Simulation summary

Crystal, Space group, Case, Theory, Remark, Result, expt.
Al5 Fe6 Mn1, "Cmmm, #65", (001) plane strained biaxially by -3%, DFT-PBEsol, -, mean atomic volume 11.0 Å³/atom, -
Bi6 S2 Se4 Te3, "P-1, #2", -, DFT (r2SCAN), doubtful: it includes the strain energy of another functional's geometry, total-energy difference E − E(ordered Cm) -0.002 meV/atom, -
AgZnGaS3, Cm, -, PET-OMAD-S (machine-learned potential), -, formation energy per atom -0.61 eV atom⁻¹, -
ordered Sn0.5Ge0.5O, "Pc, #7", (010) plane strained biaxially by +0.5%, rev-vdW-DF2, -, median optical transition energy E_med 4.658 eV; E_strain 0.031 meV/atom; half-trace of the in-plane stress tensor (compression negative) 0.239 GPa, -
Cl1 Pr1 S1, "P4/nmm, #129", "[110], [001] shear strain component = +1.2%", DFT-PBEsol, doubtful, E_strain 0.348 meV/atom, -
VTiTaSi3, Imm2, -, DFT (r2SCAN), -, density of states N(E) averaged over approximately EF ± 0.2 eV 0.644 states/eV per atom, -
Cr1 F5 Ti1, "Immm, #71", -, hybrid DFT (HSE06), -, net magnetization 0.71 Bohr magnetons per atom, "Cr1 F5 Ti1 (C2/c): saturation moment per atom = 0.254 μB (spontaneous, extrapolated to 0 K)"
C2H6Cl2STe, "P2_1, #4", same cell size and shape as C2H6Cl2SSe, HSE06+D3, -, calculated bandgap 3.40 eV, -
RbAmO2F2, R-3m, +2.25% biaxial strain in the (11-20) plane, DFT-PBEsol, doubtful, maximum first-shell Rb–neighbour separation r_max 3.128 Å, -
La2 Si1 Zn1, "P4/mmm, #123", -, hybrid DFT (HSE06), doubtful, density of states N(E) averaged over approximately EF ± 0.2 eV 0.429 states/eV per atom, -
B1 InN, -, -, DFT (r2SCAN), -, total energy with respect to the R3m structure 163.9 meV/atom, -
Hg3 Se4 Sn1, "I-42m, #121", uniaxial [100] strain of +2%, hybrid DFT (HSE06), -, calculated smallest direct gap 1.605 eV; E_strain 0.679 meV/atom; stress along the uniaxial loading direction (positive for tension) 0.370 GPa, -
C2 Cl1 N1 O1, "P-1, #2", -, rev-vdW-DF2, -, average electron effective mass 3.49 mₑ, -
Ba2 Sn1 Te3, "C2/c, #15", -, DFT (r2SCAN), doubtful, average electron effective mass 0.31 mₑ, -
Au1 Co1 Ni8 V2, "P-4m2, #115", -, DFT-PBEsol, -, net magnetization 0.12 Bohr magnetons per atom, -
As1 C1 Cl1, "I4mm, #107", at 1.5 GPa, HSE06+D3, -, average electron effective mass 0.83 mₑ, -
Cd1 Hg4 S1 Se3 Te1, "C222_1, #20", -, DFT (r2SCAN), -, unit-cell parameter a 6.222 Å; lattice parameter b 30.78 Å; cell parameter along the c axis 6.222 Å; density ρ 7.310 g/cm3; average nearest-neighbor distance 2.637 Å; d_min(Te–first shell) 2.812 Å, -
F1 S1 Sm1, "P4/nmm, #129", at 8 GPa, hybrid DFT (HSE06), -, highest spin magnetic moment among all atomic sites 4.916 μ_B, -
Ag2 Ca1 Sn2 Y1, "P-3m1, #164", -, DFT (r2SCAN), -, formation energy per atom -0.58 eV atom⁻¹, -
Cu1 P1 Pt5, "P4/mmm, #123", "biaxially strained by +1.5% in the (001) plane, cell otherwise fixed", DFT (r2SCAN), -, density of states N(E) averaged over approximately EF ± 0.2 eV 0.771 states/eV per atom; half-trace of the in-plane stress tensor (compression negative) 7.335 GPa, -
Cu2 Mn1 Pt1, "I4/mmm, #139", ++− spin pattern, DFT (r2SCAN), -, net magnetization 0.36 Bohr magnetons per atom, -
Ag2 Ni1 Sn1, "P4/nmm, #129", -, PET-OMat-S (machine-learned potential), -, frequency of the lowest Γ-point optical mode (negative values denote imaginary frequencies) 51.67 cm^-1, -
F2 Fe1 S6, "P-1, #2", spins antiparallel between neighbouring (001) planes, DFT (LDA), -, highest spin magnetic moment among all atomic sites 3.558 μ_B, -
Cd2 Ti5, "C2/m, #12", -, PET-OMat-S (machine-learned potential), -, bulk modulus B 94 GPa, -